Calculated properties

At the r²SCAN+rVV10 level, La₂BiO₂ (I4/mmm) shows a D_calc of 7.39 g/cm^3, an energy relative to the most stable decomposition products of -104 meV/atom, a crystal binding energy relative to isolated atoms of 6.30 eV/atom and a density of states at the Fermi level of 0.15 per eV per atom. According to r2SCAN, Pd5Cd2In2 (I4/mmm) has a D_calc of 10.76 g/cm^3, an energy relative to the most stable decomposition products of 20 meV/atom, a crystal binding energy relative to isolated atoms of 3.56 eV/atom and a density of states at the Fermi level of 0.30 per eV per atom. According to r²SCAN+rVV10, Au₃Sn (Pmmn) has a D_calc of 15.70 g/cm^3, an energy relative to the most stable decomposition products of 46 meV/atom, a crystal binding energy relative to isolated atoms of 3.75 eV/atom and a density of states at the Fermi level of 0.26 per eV per atom. At the r2SCAN level, gadolinium metaborate (GdB₃O₆) (R3̄c) shows a D_calc of 3.68 g/cm^3, an energy relative to the most stable decomposition products of 132 meV/atom and a crystal binding energy relative to isolated atoms of 6.78 eV/atom. At the r²SCAN+rVV10 level, K₂NaAl₃Sn₁₅ (P1) shows a D_calc of 4.83 g/cm^3, an energy relative to the most stable decomposition products of 40 meV/atom and a crystal binding energy relative to isolated atoms of 3.25 eV/atom. According to r2SCAN, FeCoNi₂ (P4₂/mmc) has a D_calc of 8.89 g/cm^3, an energy relative to the most stable decomposition products of 25 meV/atom, a crystal binding energy relative to isolated atoms of 4.76 eV/atom and a density of states at the Fermi level of 0.55 per eV per atom. At the r²SCAN+rVV10 level, Ru₂TiGe (P4/mmm) shows a D_calc of 9.67 g/cm^3, an energy relative to the most stable decomposition products of 172 meV/atom, a crystal binding energy relative to isolated atoms of 6.20 eV/atom and a density of states at the Fermi level of 0.24 per eV per atom. At the r2SCAN level, Hf₃Bi (I4̄) shows a D_calc of 13.38 g/cm^3, an energy relative to the most stable decomposition products of 4 meV/atom, a crystal binding energy relative to isolated atoms of 5.55 eV/atom and a density of states at the Fermi level of 0.60 per eV per atom.